compound  space group  method  lattice constant a [Å]  c-axis length [Å]  experimental value
carlinite (thallium(I) sulfide)  -  r2SCAN+D3  12.226  18.316  a = 12.12, c = 18.175 Å (carlinite)
Pt₂B  P6₃/mmc, hexagonal  r²SCAN  2.928  10.333  -